Computed values

- α-cristobalite SiO2(101) at a single-silanol coverage of 4.9 groups/nm², etch step (*O)2SiF2 + HCl(g) + NH3(g) → (*O)SiClF2 + *OH + NH3(g) (HCl breaking the Si-O back bond, with NH3 as the proton's relay; once the site has reacted with 1 HF), 1.63 nm² slab model: r2SCAN+rVV10 (remark: this method missed its lab check on barriers; a higher saddle may lie on the way; the saddle covers only a later part of the step; the saddle covers only part of the step) reverse barrier (from the adsorbed products) 0.06 eV
- β-Si3N4(0001) bearing 6.0 NH2 groups and 6.0 NH groups per nm², reaction N-H* + B2H6 → N-B2H5* + H2 (first ligand exchange), lateral cell area of 1.50 nm²: ωB97M-V//r2SCAN+rVV10 with a CCSD(T) cluster correction (remark: r2SCAN+rVV10 missed its lab check on barriers; a higher saddle may lie on the way; other bonds change too; the saddle covers only a later part of the step; the saddle covers only part of the step) reverse barrier (from the adsorbed products) 1.76 eV